PET-OMat-S (machine-learned potential) predicts that YScN2 (No. 123) has a volume of 13.2 Å³/atom.

PET-OMat-S (machine-learned potential) gives CeCuSb2 (P4/nmm) a volume of 23.7 Å³/atom.

PET-MAD-S 1.6 (machine-learned potential) predicts that AlIn4As3Sb2 (Cm) has a volume of 29.6 Å³/atom.

PET-OMat-S (machine-learned potential) gives CoCuAl (No. 107) a volume of 11.9 Å³/atom.